InNiO₃ [Ibca] was studied in r2SCAN+U, where its largest atomic moment equals 1.12 μB, its magnetisation equals 0.21 T and its lead of parallel spins over the best other order equals 5 meV per magnetic atom.
zinc blende magnesium selenide (type: rock salt) was studied in the RPA on a second structure type (on r2SCAN's orbitals), where its relative energy of the rock-salt form by the RPA equals -10 meV per atom and its absolute RPA energy difference from the rock-salt form equals 10 meV per atom.
RuFeSr₂O₆ [C2/m] was studied in HSE, where its calculated band gap equals 2.32 eV.
RuFeCaO₄ [P2₁/c] was studied in r2SCAN+U, where its energy of formation equals -1.96 eV/atom.
W₂InYN₆ [Pmc2₁] was studied in r2SCAN+rVV10, where its net moment equals 0.00 μB/atom.
Within r2SCAN+rVV10, the thallium bismuth diselenide (0001) surface [R3̄m] is found to have a surface energy of 0.34 J/m2.
PtIrCoFe [P4/mmm] was studied in r2SCAN with spin-orbit coupling, self-consistent, where its self-consistent anisotropy constant K in r2SCAN equals 2.09 MJ/m³ and its self-consistent anisotropy energy per magnetic atom in r2SCAN equals 0.348 meV.
La5Cu2As [P21/c] (no spin) was studied in r²SCAN, where its volume equals 28.1 Å³/atom.